According to r2SCAN+rVV10 with HSE06 band edges, NaCl(100) grown on Ba2Bi2O5(100) has a barrier height for holes going from NaCl to Ba2Bi2O5 of -2.13 eV and a barrier height for electrons going from Ba2Bi2O5 to NaCl of 1.83 eV.
According to r2SCAN+rVV10 with HSE06 band edges, RbCaF3(100) grown on LaCuOS(001) has a barrier height for holes going from RbCaF3 to LaCuOS of -4.67 eV and a barrier height for electrons going from LaCuOS to RbCaF3 of 1.19 eV.
According to r2SCAN+rVV10 with HSE06 band edges, Fm-3m SrF2(111) on R-3m RbHoO2(0001) (remark: 4f levels left out) has a barrier height for holes going from SrF2 to RbHoO2 of -7.22 eV and a barrier height for electrons going from RbHoO2 to SrF2 of -3.21 eV.
According to r2SCAN+rVV10 with HSE06 band edges, KF(100) grown on Rb2HgO2(110), fit 2 has a barrier height for holes going from KF to Rb2HgO2 of -2.84 eV and a barrier height for electrons going from Rb2HgO2 to KF of 2.17 eV.
According to r2SCAN+rVV10 with HSE06 band edges, LiB3O5(100) grown on tetragonal GeO2(100) has a barrier height for holes going from LiB3O5 to GeO2 of -0.809 eV and a barrier height for electrons going from GeO2 to LiB3O5 of 3.86 eV.
At the r2SCAN+rVV10 with HSE06 band edges level, GaF3(10-11) grown on rhombohedral Ga2O3(10-11), fit 3 shows a barrier height for holes going from GaF3 to Ga2O3 of -2.73 eV and a barrier height for electrons going from Ga2O3 to GaF3 of 0.396 eV.
According to r2SCAN+rVV10 with HSE06 band edges, Ca2Ta2O7(100) grown on tetragonal HfO2(001) has a barrier height for holes going from Ca2Ta2O7 to HfO2 of 3.04 eV and a barrier height for electrons going from HfO2 to Ca2Ta2O7 of 0.443 eV.
According to r2SCAN+rVV10 with HSE06 band edges, BaZrO3(110) grown on BaBiO3(010), fit 3 has a barrier height for holes going from BaZrO3 to BaBiO3 of -1.92 eV and a barrier height for electrons going from BaBiO3 to BaZrO3 of 2.17 eV.
At the r2SCAN+rVV10 with HSE06 band edges level, Fm-3m BaO(100) on Pnma CaTiO3(010) shows a barrier height for holes going from BaO to CaTiO3 of 0.544 eV and a barrier height for electrons going from CaTiO3 to BaO of -0.156 eV.
According to r2SCAN+rVV10 with HSE06 band edges, SrF2(111) grown on XeF2(110) has a barrier height for holes going from SrF2 to XeF2 of -1.27 eV and a barrier height for electrons going from XeF2 to SrF2 of 3.92 eV.
At the r2SCAN+rVV10 with HSE06 band edges level, CaTiO3(001) grown on La2Zr2O7(110), fit 2 shows a barrier height for holes going from CaTiO3 to La2Zr2O7 of -0.154 eV and a barrier height for electrons going from La2Zr2O7 to CaTiO3 of -1.77 eV.
According to r2SCAN+rVV10 with HSE06 band edges, TiO2(112) [I41/amd] grown on TlBr(110), fit 2 has a barrier height for holes going from TiO2 to TlBr of -2.13 eV and a barrier height for electrons going from TlBr to TiO2 of -0.385 eV.
At the r2SCAN+rVV10 with HSE06 band edges level, Fm-3m K2Te(110) on Pm-3m KMnF3(110) shows a barrier height for holes going from K2Te to KMnF3 of 1.41 eV and a barrier height for electrons going from KMnF3 to K2Te of -0.887 eV.
According to r2SCAN+rVV10 with HSE06 band edges, P21/c La2Si2O7(011) on F-43m SiGe(110) has a barrier height for holes going from La2Si2O7 to SiGe of -2.38 eV and a barrier height for electrons going from SiGe to La2Si2O7 of 3.56 eV.
At the r2SCAN+rVV10 with HSE06 band edges level, NaCl(100) grown on CaZrO3(010) shows a barrier height for holes going from NaCl to CaZrO3 of -0.618 eV and a barrier height for electrons going from CaZrO3 to NaCl of 0.435 eV.
According to r2SCAN+rVV10 with HSE06 band edges, NaBr(100) grown on Ag2ZnSnS4(110) has a barrier height for holes going from NaBr to Ag2ZnSnS4 of -1.37 eV and a barrier height for electrons going from Ag2ZnSnS4 to NaBr of 2.64 eV.
At the r2SCAN+rVV10 with HSE06 band edges level, GaAsO4(01-12) grown on trigonal GeO2(10-11) shows a barrier height for holes going from GaAsO4 to GeO2 of 0.0891 eV and a barrier height for electrons going from GeO2 to GaAsO4 of -0.0330 eV.
At the r2SCAN+rVV10 with HSE06 band edges level, CdAs2(110) grown on RbDyO2(0001) (remark: 4f levels left out) shows a barrier height for holes going from CdAs2 to RbDyO2 of 1.09 eV and a barrier height for electrons going from RbDyO2 to CdAs2 of -3.04 eV.
At the r2SCAN+rVV10 with HSE06 band edges level, hexagonal BN(0001) grown on Al4C3(0001) shows a barrier height for holes going from BN to Al4C3 of -2.36 eV and a barrier height for electrons going from Al4C3 to BN of 1.01 eV.
At the r2SCAN+rVV10 with HSE06 band edges level, AlPO4(0001) grown on hexagonal MoTe2(0001) shows a barrier height for holes going from AlPO4 to MoTe2 of -3.08 eV and a barrier height for electrons going from MoTe2 to AlPO4 of 3.55 eV.
According to r2SCAN+rVV10 with HSE06 band edges, BaF2(110) grown on AgScO2(01-12) has a barrier height for holes going from BaF2 to AgScO2 of -4.13 eV and a barrier height for electrons going from AgScO2 to BaF2 of 1.19 eV.
According to r2SCAN+rVV10 with HSE06 band edges, SrH2(100) grown on ZnSe(110) has a barrier height for holes going from SrH2 to ZnSe of -0.753 eV and a barrier height for electrons going from ZnSe to SrH2 of 1.12 eV.
According to r2SCAN+rVV10 with HSE06 band edges, RbF(100) grown on InGaN2(100) [wurtzite (11-20)] has a barrier height for holes going from RbF to InGaN2 of -4.67 eV and a barrier height for electrons going from InGaN2 to RbF of 1.48 eV.
According to r2SCAN+rVV10 with HSE06 band edges, KF(100) grown on RbYS2(11-20), fit 2 has a barrier height for holes going from KF to RbYS2 of -4.46 eV and a barrier height for electrons going from RbYS2 to KF of 0.715 eV.